Computed values

According to r²SCAN, KYBeF6 (P21/m) has a dNN(Be–F) of 1.53 angstrom, a dNN(Y–F) of 2.24 angstrom and a dNN(K–F) of 2.73 angstrom.